a mean-field microkinetic model on rev-vdW-DF2 (worse than guessing on published processes) run on thermal ALD of CuAl on Al/Cu-terminated η2-CuAl(001) (axes b < c < a) from Cu(dmap)2, then Al(C2H5)3, doses: 10 Pa for 2 s then 100 Pa for 10 s, with 5 s purges, dmap: 1-dimethylamino-2-propoxide (remark: this model missed its lab check; growth from the precursor alone may be false; the precursor already loosens a ligand as it lands; the model has no sink for the precursor's carbon, so any that stays limits growth; saturation is unsure, as dense layers rebuild the surface; unlimited, CVD-like growth from an endless supply of gas, off the film's composition, with solid C favoured; the amount may depend on the film's assumed reach; the co-reactant alone keeps depositing its own metal; not yet steady) finished: net areal density of Al atoms added per cycle at 300 °C = 16 atoms/nm², net areal density of Cu atoms added per cycle at 300 °C = 33 atoms/nm²
r2SCAN molecular dynamics run on rearranged amorphous SiO2 with free OH, then modified by adding 0.7 HCl per nm², recoil ejection of Cl from the surface, single trajectory, Cl bonded to 1 surface Si atom and 0.33 Å lower than the highest atom, given 6.906 eV of kinetic energy along the outward normal, 1.45 nm² supercell, T = 0 K (remark: a learned potential made the glass) finished: vertical rise Δz of Cl at 8.74 fs = 0.52 Å, vertical rise Δz of Cl at 17.74 fs = 1.01 Å, vertical rise Δz of Cl at 29.74 fs = 1.56 Å, vertical rise Δz of Cl at 41.74 fs = 2.01 Å, vertical rise Δz of Cl at 59.74 fs = 2.53 Å, vertical rise Δz of Cl at 80.74 fs = 3.03 Å
HSE06 on r2SCAN geometries run on amorphous multicomponent oxide with In, Ga and Zn cations in a mole ratio of 1:3:2, Zn atom (bonded to 4 O; 3.84 Å from the defect) at an O vacancy holding two H (charge +2; as one H on metal and a hydroxyl; the missing O was bonded to 2 Ga and 2 Zn; nearest metals Zn at 1.5 Å, Ga at 1.9 Å, Zn at 2.2 Å, Ga at 2.3 Å and Ga at 3.3 Å) (remark: such values missed their lab check; a learned potential made the glass; the sign means little, as η is near 1) finished: ⁶⁷Zn quadrupole coupling C_Q (eQV_zz/h) = -31.1 MHz
rev-vdW-DF2 run on adlayer of vtms on Al/Cu-terminated θ-CuAl2(101), 1.41 nm² cell, vtms: vinyltrimethylsilane, SiC5H12 (remark: not checked against measurements) finished: mean energy of adsorption per adsorbed species at 0.7 nm⁻² (more negative = stronger binding, zero = unbound) = -0.89 eV, mean energy of adsorption per adsorbed species at 1.4 nm⁻² (more negative = stronger binding, zero = unbound) = -0.86 eV, mean energy of adsorption per adsorbed species at 2.1 nm⁻² (more negative = stronger binding, zero = unbound) = -0.89 eV, mean energy of adsorption per adsorbed species at 2.8 nm⁻² (more negative = stronger binding, zero = unbound) = -0.86 eV
optB88-vdW//rev-vdW-DF2 run on Al(N(CH3)2)Cp adsorbed on Al/Ru-terminated RuAl(110) (remark: the same calculation in rev-vdW-DF2 missed its lab check; an adsorbate's ring lies on the surface, and has nearly left its metal; some starts fell apart, so it may be short-lived) finished: E_form using solid Al and CH4, NH3 and H2 gases as references = 4.33 eV
DFT-r2SCAN run on O vacancy near the interface of orthorhombic Hf0.5Zr0.5O2(100) on amorphous Al2O3, 0.8 Å into the orthorhombic Hf0.5Zr0.5O2 from interface 1, total charge +1, reaction: H in the O vacancy → the vacancy + H on a nearby anion (remark: one path at one site in one model; a higher saddle may be missing; not checked against measurements) finished: forward reaction barrier = 3.90 eV
B3LYP-D4/C-PCM run on the second transition state in the aqueous cleavage of the Si-O bond of Si(OH)3-OAl(OH)2(H2O) (a cluster model of a silicate of Al) by water (helped by H3PO4), 3 further explicit waters, etchant at 1 mol/L, associative path; at this point: H transfer finished: absolute value of the imaginary frequency = 265 cm⁻¹
RPBE run on Ni5 cluster adsorbed on clean RuO2(110), lowest-energy structure found, unreacted with the surface (remark: the same calculation in r2SCAN+rVV10 missed its lab check; the slab's magnetism may be an artefact) finished: Eb/n relative to isolated adatoms (positive = attractive) = 0.69 eV, dissociation energy for loss of one atom as an isolated adatom = 1.24 eV, energy per atom above the bulk-metal reference = 0.81 eV, E_bind per atom, free-atom reference (positive = stable) = 3.32 eV